Simulation summary

perovskite SrTiO3:Nd,Al (4 Nd_Sr + 4 Al_Ti per 8 f.u.), monoclinic Cc, single special quasirandom structure at zero stress, pseudocubic axes a ≤ b ≤ c | PBEsol (remark: not checked against measurements) | lattice constant a 3.802 Å | lattice constant b 3.826 Å | lattice constant c 3.826 Å | volume per formula unit 55.67 Å³ | mean bond angle at the anions that join octahedra 165.0 degrees | largest deviation of a cell angle from 90° 0.4 degrees
wurtzite GaN with Zn on 25% of the cation sites and Ge on 25% of the cation sites, stress-free, one quasi-random Ga24Zn12Ge12N48 cell | r2SCAN+rVV10 (remark: not checked against measurements) | lattice constant a 3.182 Å | lattice constant c 5.185 Å
layered hexagonal (held flat) GaN with Zn on 8.33% of the cation sites and Si on 8.33% of the cation sites, clamped to the wurtzite phase's (0001) plane at 0% biaxial strain, one quasi-random Ga40Zn4Si4N48 cell | LDA (remark: not checked against measurements) | lattice constant a 3.138 Å | lattice constant c 4.952 Å
B1-phase AlN with Mg occupying 25% and Sn occupying 25% of cation sites, zero pressure, one Al24Mg12Sn12N48 SQS | PBEsol (remark: not checked against measurements) | lattice constant a 4.275 Å
planar-constrained hexagonal h-ZnO with 8.33% of the cations replaced by Li and 8.33% by Y, zero pressure, one Zn40Li4Y4O48 SQS | PBEsol (remark: not checked against measurements) | lattice constant a 3.445 Å | lattice constant c 4.539 Å
ZnO with 2.08% cation-site Si doping compensated by 2.08% cation-site vacancies in the layered-hexagonal (h-BN-type) phase, layers held planar, zero pressure, one Zn46SiO48 SQS | r2SCAN+rVV10 (remark: not checked against measurements) | lattice constant a 3.409 Å | lattice constant c 4.429 Å
rock salt Zn0.67Mg0.33O with S on 2.08% of the anion sites, zero pressure, one Zn32Mg16O47S SQS | PBEsol (remark: not checked against measurements) | lattice constant a 4.268 Å
rutile TiO2 with 1 Mg_Ti and 1 V_O per 8-f.u. cell, lowest-energy arrangement considered, (101) film with in-plane lattice parameters fixed to those of IrO2, SG P1, axes as in ideal rutile | LDA (remark: not checked against measurements; for one orientation of the dopants; the film keeps a shear from its dopants' order) | lattice constant a 4.603 Å | lattice constant b 4.440 Å | lattice constant c 2.964 Å